Computed values

compound  symmetry  method  formation energy [eV per atom]
Sc<sub>5</sub>Pt<sub>2</sub>  Ibam  r2SCAN meta-GGA  -0.87
Ba<sub>2</sub>AgBiO<sub>6</sub>  Fm-3m  r2SCAN meta-GGA  -1.65
K<sub>3</sub>LiSi<sub>4</sub>  Pnma  r2SCAN meta-GGA  -0.17
GaTeI  P21/c  r2SCAN+rVV10  -0.49
YSbS<sub>3</sub>  P2<sub>1</sub>/m  r2SCAN+rVV10  -1.34
Cs2HBr  R3m  r2SCAN+rVV10  -1.13
Fr6Po2O  P-3m1  r2SCAN+rVV10  -1.12
Mg3AgAu2  P4/mmm  r2SCAN meta-GGA  -0.48
Sb<sub>2</sub>Se  P2/m  r2SCAN+rVV10  -0.06
Ba<sub>3</sub>NbAs<sub>4</sub>  Pnma  r2SCAN+rVV10  -1.16
C<sub>14</sub>H<sub>18</sub>  P2<sub>1</sub>/c  r2SCAN+rVV10  0.07
La<sub>4</sub>Ag<sub>5</sub>Sb<sub>7</sub>  I-42m  r2SCAN+rVV10  -0.79
CaAgAl4  C2/m  r2SCAN meta-GGA  -0.15
KCdSbCl6  P312  r2SCAN+rVV10  -1.46
LiHI  Immm  r2SCAN+rVV10  -0.88
Y<sub>2</sub>MnRu<sub>2</sub>  Immm  r2SCAN meta-GGA  -0.29
C34H30N2NiO12  P-1  r2SCAN+rVV10  -0.36
Y<sub>4</sub>InS<sub>2</sub>  Cmcm  r2SCAN+rVV10  -1.56
LiTbW<sub>2</sub>O<sub>8</sub>  P2/c  r2SCAN meta-GGA  -2.75
Fe<sub>4</sub>Ni<sub>15</sub>Sb  P4/mmm  r2SCAN meta-GGA  -0.11
Sr<sub>3</sub>Ag<sub>8</sub>In<sub>3</sub>  C2/m  r2SCAN meta-GGA  -0.29
Nb<sub>2</sub>PdSn  P4/mmm  r2SCAN meta-GGA  -0.29
Ba<sub>2</sub>ZnRhO<sub>6</sub>  Fm-3m  r2SCAN meta-GGA  -1.90
Ca<sub>3</sub>Zn<sub>2</sub>  Immm  r2SCAN meta-GGA  -0.18
Rb2Pt3US6  Fmmm  r2SCAN meta-GGA  -1.17
KCa(CO<sub>3</sub>)<sub>2</sub>  C2/c  r2SCAN meta-GGA  -1.95
BaYb<sub>2</sub>CoO<sub>5</sub>  Pnma  r2SCAN+U  -2.92
Sr<sub>7</sub>CaMnFe<sub>7</sub>O<sub>24</sub>  R3m  r2SCAN+U  -2.26
Ag<sub>2</sub>AuZn<sub>6</sub>  C2/m  r2SCAN meta-GGA  -0.02
Pb<sub>3</sub>Se<sub>2</sub>I<sub>2</sub>  C2/m  r2SCAN+rVV10  -0.67
Ba<sub>6</sub>SnN<sub>2</sub>  C2/c  r2SCAN+rVV10  -0.63
PdCuAu  Cmcm  r2SCAN meta-GGA  -0.08